Simulation summary

CsRbCa2Sb2 (P4mm) was studied in PBEsol, where its polycrystalline shear modulus in the Voigt-Reuss-Hill approximation equals 9.33 GPa, its modulus of elasticity (Hill average) equals 24.02 GPa, its elastic stiffness coefficient c11 equals 38.06 GPa, its elastic stiffness coefficient c12 equals 5.58 GPa and its elastic stiffness coefficient c13 equals 13.14 GPa.